DFT (r2SCAN) gives a Zn atom (bonded to 4 O; 3.90 Å from the defect) at an O vacancy (charge +2; the missing O was bonded to 1 Ga and 2 Zn; nearest metals Ga at 1.9 Å, Zn at 2.6 Å, Zn at 3.0 Å, Ga at 3.0 Å and Zn at 3.6 Å) in amorphous Ga-Zn mixed oxide with a molar Ga-to-Zn ratio of 1:2 (remark: such values missed their lab check; a learned potential made the glass) a QCC C_Q for Zn-67 of -29.2 MHz and an EFG asymmetry parameter η of 0.76.
DFT (r2SCAN) gives a Zn atom (bonded to 5 O at 1.94 to 2.16 Å) in amorphous Ga-Zn mixed oxide with a molar Ga-to-Zn ratio of 1:5 (defect-free, melt-quenched sample 7) (remark: such values missed their lab check; a learned potential made the glass) a QCC C_Q for Zn-67 of 19.8 MHz and an EFG asymmetry parameter η of 0.67.
HSE06 on r2SCAN geometries predicts that a Zn atom (bonded to 4 O at 1.94 to 2.01 Å) (the lower in coupling of 2 such) in amorphous In-Zn mixed oxide with a molar In-to-Zn ratio of 1:5 (defect-free, melt-quenched sample 6) (remark: such values missed their lab check; a learned potential made the glass; the sign means little, as η is near 1) has a QCC C_Q for Zn-67 of -12.8 MHz.
DFT (r2SCAN) predicts that a Zn atom (bonded to 5 O at 1.92 to 2.27 Å) in amorphous In-Zn mixed oxide with a molar In-to-Zn ratio of 2:1 (defect-free, melt-quenched sample 4) (remark: such values missed their lab check; a learned potential made the glass) has a QCC C_Q for Zn-67 of -24.9 MHz and an EFG asymmetry parameter η of 0.65.
HSE06 on r2SCAN geometries gives a Zn atom (bonded to 4 O; to 5 O without the defect; 2.28 Å from the defect) at an O vacancy holding one H (charge +1; as H on metal; the missing O was bonded to 1 In, 1 Ga and 2 Zn; nearest metals In at 2.0 Å, Zn at 2.1 Å, Zn at 2.3 Å, Ga at 2.5 Å and In at 3.6 Å) in amorphous phase of In-Ga-Zn-O with 3:2:1 cation stoichiometry (remark: such values missed their lab check; a learned potential made the glass; includes a lasting rearrangement of the glass) a QCC C_Q for Zn-67 of 16.6 MHz.
HSE06 on r2SCAN geometries predicts that a Zn atom (neighbours O at 1.88, 1.89 and 1.95 Å; nearest metal Ga at 2.95 Å; 2.3 Å from the defect) at an O vacancy (charge +2; the missing O was bonded to 1 Ga and 3 Zn; nearest metals Zn at 2.2 Å, Zn at 2.3 Å, Zn at 2.3 Å, Ga at 2.7 Å and Zn at 3.2 Å) in amorphous phase of In-Ga-Zn-O with 1:1:2 cation stoichiometry (remark: such values missed their lab check; a learned potential made the glass) has a QCC C_Q for Zn-67 of 53.9 MHz and an EFG asymmetry parameter η of 0.18.
HSE06 on r2SCAN geometries gives a Zn atom (bonded to 5 O at 1.96 to 2.25 Å) in amorphous InGaZnO4 (cooled at 3 K/ps) (defect-free, quenched sample 6) (remark: such values missed their lab check; a learned potential made the glass) a QCC C_Q for Zn-67 of 11.4 MHz.
DFT (r2SCAN) gives a Zn atom (bonded to 5 O; to 4 O without the defect; 2.68 Å from the defect) at an O vacancy (charge +2; the missing O was bonded to 2 In and 2 Zn; nearest metals Zn at 2.2 Å, In at 2.5 Å, In at 2.6 Å, Zn at 2.7 Å and Zn at 3.1 Å) in amorphous In-Zn mixed oxide with a molar In-to-Zn ratio of 1:2 (remark: such values missed their lab check; a learned potential made the glass) a QCC C_Q for Zn-67 of -22.3 MHz and an EFG asymmetry parameter η of 0.74.